Within r²SCAN+rVV10//rev-vdW-DF2, the reaction cyclo[C(CH2CH3)(O)CHCHCHCHCH]* + O* → cyclo[C(CH2CH3)(O)CCHCHCHCH]* + OH* on Mo(321) (remark: the same calculation in rev-vdW-DF2 missed its lab check) is found to have an activation barrier from the separately adsorbed reactants of 1.62 eV.
the reaction CHCHCHCHCH* + O* → CHCHCHCHC* + OH* on Ru(10-11) was studied in optB88-vdW//rev-vdW-DF2 (remark: the same calculation in rev-vdW-DF2 missed its lab check), where its activation barrier from the separately adsorbed reactants equals 1.23 eV.